First-principles data

We ran DFT (r2SCAN) on CsCmNb2O7 (Pmc21) and found that its largest sphere-integrated spin magnetic moment is 6.37 μ_B, its avg. spin splitting (VBM − 1 eV to VBM) is 0.019 eV, its avg. spin splitting (CBM to CBM + 1 eV) is 0.007 eV and its energy of the most stable non-altermagnetic spin configuration with respect to the most stable altermagnetic one is 0.0 meV per magnetic atom.
When Ni₂VGa (I4/mmm) is calculated with DFT (r2SCAN), the largest sphere-integrated spin magnetic moment is 1.07 μ_B.
When PbU₄O₁₂ (C2/m) is calculated with r2SCAN+U, the largest sphere-integrated spin magnetic moment is 0.90 μ_B, the avg. spin splitting (VBM − 1 eV to VBM) is 0.006 eV, the avg. spin splitting (CBM to CBM + 1 eV) is 0.006 eV and the energy of the most stable non-altermagnetic spin configuration with respect to the most stable altermagnetic one is 0.1 meV per magnetic atom.
We ran r2SCAN+rVV10 on GdAt₂Br (C2/m) and found that its largest sphere-integrated spin magnetic moment is 6.98 μ_B.
When Ti₈Nb₂Rh (C2/m) is calculated with DFT (r2SCAN), the largest sphere-integrated spin magnetic moment is 0.41 μ_B.
We ran r2SCAN+U on Li₂CrCl₄ (C2/m) and found that its largest sphere-integrated spin magnetic moment is 3.45 μ_B.
When Cs2CaVBr6 (R-3m) is calculated with r2SCAN+U+rVV10, the largest sphere-integrated spin magnetic moment is 2.58 μ_B.
When Ba₂N₂S (C2/c) is calculated with r2SCAN+rVV10, the largest sphere-integrated spin magnetic moment is 0.24 μ_B and the energy of the most stable non-altermagnetic spin configuration with respect to the most stable altermagnetic one is -55 meV per magnetic atom.
When HfTi₆Sn₆ (P6/mmm) is calculated with DFT (r2SCAN), the largest sphere-integrated spin magnetic moment is 0.71 μ_B.
We ran r2SCAN+U+rVV10 on Sr₂Bi₂CuO₆ (Cccm) and found that its largest sphere-integrated spin magnetic moment is 0.51 μ_B, its avg. spin splitting (VBM − 1 eV to VBM) is 0.003 eV, its avg. spin splitting (CBM to CBM + 1 eV) is 0.003 eV and its energy of the most stable non-altermagnetic spin configuration with respect to the most stable altermagnetic one is 0.0 meV per magnetic atom.
We ran DFT (r2SCAN) on VSb2 (I4/mcm) and found that its largest sphere-integrated spin magnetic moment is 2.14 μ_B.
When K₂CeNpN₄ (P2/m) is calculated with DFT (r2SCAN), the largest sphere-integrated spin magnetic moment is 1.09 μ_B.
We ran DFT (r2SCAN) on Ca₇RhN₆ (Ibam) and found that its largest sphere-integrated spin magnetic moment is 0.99 μ_B.
When Ba6Rh5O15 (R32) is calculated with DFT (r2SCAN), the largest sphere-integrated spin magnetic moment is 0.49 μ_B.
We ran r2SCAN+rVV10 on Cs₂CePaSe₄ (P2/m) and found that its largest sphere-integrated spin magnetic moment is 1.36 μ_B.
We ran DFT (r2SCAN) on CaPb₂IrO₆ (P2₁/c) and found that its largest sphere-integrated spin magnetic moment is 0.93 μ_B, its avg. spin splitting (VBM − 1 eV to VBM) is 0.026 eV, its avg. spin splitting (CBM to CBM + 1 eV) is 0.010 eV and its energy of the most stable non-altermagnetic spin configuration with respect to the most stable altermagnetic one is 14 meV per magnetic atom.